crystal; space group; system; theory; remark; result
hydroxylated anatase TiO2(001) slab with 4.7 terminally bound OH per nm² of surface; -; N atom (bonded to C and N, and to Ti of the surface) of intact adsorbed 1,2,4-triazole, coverage 0.78 per nm²; r2SCAN ΔSCF on r2SCAN+rVV10 geometries; "not checked against measurements; the real surface's full reconstruction is left out"; "core-level N 1s binding-energy shift (relative to N bonded to C and N in gaseous triazole) -0.04 eV; initial-state part of the N 1s shift (relative to N bonded to C and N in gaseous triazole) 1.65 eV; final-state (screening) part of the N 1s shift (relative to N bonded to C and N in gaseous triazole) -1.69 eV"
bare hexagonal La2O3(0001); -; "N atom (bonded to 2 C and Hf, and to La of the surface; one of 3 alike) of intact adsorbed HfCp(NMe2)3, coverage 0.83 per nm²"; HSE06 ΔSCF on r2SCAN+rVV10 geometries; "not checked against measurements; a little less sure, as it converged slowly"; nitrogen 1s core-electron binding-energy shift relative to N bonded to 2 C and Hf in gaseous HfCp(NMe2)3, averaged over 3 such atoms -0.34 eV
wurtzite AlN; P63mc; Ga on Al's site next to a vacancy of Al, charge -3, atom: N with 2 Al at 1.78 Å and 1 Ga at 1.85 Å, 1.9 Å from the defect; HSE06 ΔSCF on r2SCAN geometries; such values missed their lab check; N 1s core-level shift relative to the perfect crystal -2.89 eV
Si3N4/GaN stack with interfaces on the polar GaN faces; -; "N atom (bonded to 4 Ga at 1.90 to 2.01 Å; 2.3 Å from the defect's centre; 6.0 Å into the GaN from the interface at the N face (000-1) of GaN) at interstitial H (charge -1; 4.6 Å into the GaN from the interface at the N face (000-1) of GaN) in a stack"; HSE06 ΔSCF; "atoms' shifts narrowly missed their lab check; one small model of the interface"; N 1s core-level shift relative to the same atom in the defect-free structure -0.72 eV
pseudomorphic Al0.25Ga0.75N on GaN(0001); -; "N atom (bonded to 1 Al at 1.90 Å and 3 Ga at 1.95 to 1.96 Å; 3.2 Å from the defect's centre; 1.0 Å into the Al0.25Ga0.75N from the interface at the Ga face (0001) of GaN) at an N vacancy (charge 0; spin moment 1 μB; 1.0 Å into the Al0.25Ga0.75N from the interface at the Ga face (0001) of GaN) in a stack"; r2SCAN ΔSCF on HSE06 geometries; "atoms' shifts narrowly missed their lab check; one small model of the interface; the alloy is an ordered stand-in; the mean of any spin-split line; includes this model's interface dipole"; N 1s XPS peak shift towards higher binding energy from the mean peak position inside defect-free GaN -0.15 eV
clean Mo(110); -; "N atom (in C8H24N4Ta; bonded to 2 C and Ta, and to Mo of the surface; one of 3 alike) of the adsorbed product of the step Ta(NMe2)5 → Ta(NMe2)4* + NMe2*, coverage 0.89 per nm²"; RPBE ΔSCF on r2SCAN+rVV10 geometries; "not checked against measurements; the product may have lower forms"; core-level N 1s binding-energy shift (relative to N bonded to 2 C and Ta in gaseous Ta(NMe2)5, a mean over 5 such atoms, after adding the adsorbate-free surface's work function) 0.80 eV
β-Si3N4; P63/m; B on Si's site next to Ti on Si's site, charge -1, atom: N with 1 B at 1.56 Å, 1 Si at 1.70 Å and 1 Ti at 1.85 Å, 1.6 Å from the defect; r2SCAN ΔSCF; such values missed their lab check; "N 1s core-level shift relative to the same site in the perfect crystal -1.50 eV; ΔEB(N 1s) relative to the perfect-crystal N site average -1.80 eV; initial-state N 1s binding-energy shift with respect to the corresponding site in the pristine crystal -1.00 eV; core-hole screening component of the nitrogen 1s XPS chemical shift vs. the same crystallographic site in the defect-free crystal -0.50 eV"
OH-terminated m-HfO2(-111) (terminal OH: 2.3 nm⁻², bridging OH: 2.3 nm⁻²); -; "N atom (in C6H17HfN3; bonded to 2 C and Hf) of the adsorbed product of the step O-Hf(NMe2)3* + O → O-Hf(NMe2)2(NMeCH2)* + OH (earlier: Hf(NMe2)4 binds at O-H and loses NMe2 as HNMe2), coverage 0.76 per nm²"; HSE06 ΔSCF on r2SCAN+rVV10 geometries; "not checked against measurements; the product may have lower forms"; N 1s XPS chemical shift vs. N bonded to 2 C and one Hf in gaseous tetrakis(dimethylamido)hafnium -0.26 eV
ZrO2(-111) (monoclinic, hydroxylated, bridging OH at 4.5 nm⁻²); -; "N atom (in C9H24N3Zr; bonded to 2 C and Zr, and to Zr of the surface; one of 2 alike) of the adsorbed product of the step O-H* + Zr(NEtMe)4 → O-Zr(NEtMe)3* + HNEtMe, coverage 0.75 per nm²"; PBEsol ΔSCF on r2SCAN+rVV10 geometries; "not checked against measurements; the product may have lower forms"; N 1s binding energy shift relative to N bonded to 2 C and Zr in gas-phase TEMAZ -0.19 eV
α-gallium nitride; -; defect pair of an Al atom occupying a Ga lattice site and an In atom occupying a Ga lattice site, charge 0, atom: N with 1 Al at 1.87 Å, 2 Ga at 1.93 to 1.94 Å and 1 In at 2.11 Å, 1.9 Å from the defect; PBEsol ΔSCF on r2SCAN geometries; such values missed their lab check; N 1s core-level shift relative to the perfect crystal -0.26 eV
bare Al(111); -; N atom (bonded to 2 C and Si, and to Al of the surface) of intact adsorbed SiH3(NMe2), coverage 0.91 per nm²; r2SCAN ΔSCF on r2SCAN+rVV10 geometries; not checked against measurements; "core-level N 1s binding-energy shift (relative to N bonded to 2 C and Si in gaseous SiH3(NMe2), after adding the adsorbate-free surface's work function) -0.03 eV; initial-state part of the N 1s shift (relative to N bonded to 2 C and Si in gaseous SiH3(NMe2), after adding the adsorbate-free surface's work function) 2.47 eV; final-state (screening) part of the N 1s shift (relative to N bonded to 2 C and Si in gaseous SiH3(NMe2), after adding the adsorbate-free surface's work function) -2.50 eV"
SiO2 on Si3N4; -; "N atom (bonded to 1 N at 1.43 Å and 2 Si at 1.72 to 1.74 Å; 3.5 Å from the defect's centre; 3.0 Å into the amorphous Si3N4 from the interface) at interstitial O (charge 0; 0.5 Å into the amorphous Si3N4 from the interface) in a stack"; PBEsol ΔSCF on HSE06 geometries; "atoms' shifts narrowly missed their lab check; one small model of the interface"; "N 1s binding energy shift relative to the average inside the defect-free amorphous Si3N4 1.03 eV; initial-state N 1s CLS vs. the mean line of the defect-free a-Si3N4 interior 0.84 eV; final-state contribution to the N 1s core-level shift relative to the mean line inside defect-free amorphous Si3N4 0.19 eV"